DFT results

Q: What does r2SCAN ΔSCF on r2SCAN+rVV10 geometries give for a B atom (in BCl; bonded to Cl, and to 4 Ta of the surface) of reacted BCl3 (split into BCl (on Ta) and 2 × Cl (on Ta)) on bare Ta(110) slab (coverage 0.81 × 10¹⁴ cm⁻²) (remark: not checked against measurements; other products may be lower)?
A: The shift in B 1s core ionisation energy (binding energy plus adsorbate-free surface work function) relative to boron attached to 3 Cl in BCl<sub>3</sub> gas is -7.09 eV, the initial-state B 1s binding energy shift (vs. B bound to 3 Cl in gaseous BCl<sub>3</sub>, work function of the adsorbate-free surface added) is -2.99 eV and the final-state (FS) term of the B 1s CLS (ref. B bound to 3 Cl in BCl<sub>3</sub> gas, adsorbate-free surface WF added) is -4.10 eV.

Q: What does HSE06 ΔSCF on r2SCAN geometries give for the complex formed by a Si dopant on a B site and a B-on-N antisite in hexagonal BN (at the measured lattice, charge -1, atom: B with 2 B at 1.60 Å and 1 Si at 1.75 Å, part of the defect) (remark: such values missed their lab check, which had only other elements)?
A: The B 1s XPS chemical shift relative to the defect-free host is -6.48 eV.